* HfO2(-111) (monoclinic, fluorinated, F coverage 18.3 nm⁻²), C atom (bonded to 3 H and N; C-N 1.45 Å; one of 2 alike) of intact adsorbed Hf(NEtMe)4, at a coverage of 0.76/nm²: r²SCAN ΔSCF on r²SCAN+rVV10 geometries (remark: not checked against measurements; the surface is metastable, as it has a lower form; a bond of the surface opens) C 1s core-level shift (CLS) vs. C bonded to 3 H and N in gas-phase TEMAH, averaged over 4 such atoms 1.15 eV, initial-state contribution to the C 1s core-level binding-energy shift relative to C bonded to 3 H and N in gaseous Hf(NEtMe)4, averaged over 4 such atoms 1.83 eV, final-state effect on the carbon 1s binding-energy shift relative to carbon bonded to 3 H and N in gas-phase Hf(NEtMe)4, averaged over 4 such sites -0.68 eV
* hydroxylated α-cristobalite SiO2(101) (single silanols, 4.9 OH/nm²), C atom (in C4H12NO3Si; bonded to H, N, O and C) of the adsorbed product of the step O-SiH2(NEt2)* + O3 → O-SiH2(NEtCHMe-OOOH)* (earlier: SiH2(NEt2)2 binds at O-H and loses NEt2 as HNEt2), at a coverage of 0.61/nm²: PBEsol ΔSCF on r²SCAN+rVV10 geometries (remark: not checked against measurements; the product may have lower forms) C 1s binding energy shift relative to the C bonded to 2 H, N and C in SiH2(NEt2)2 vapor 1.82 eV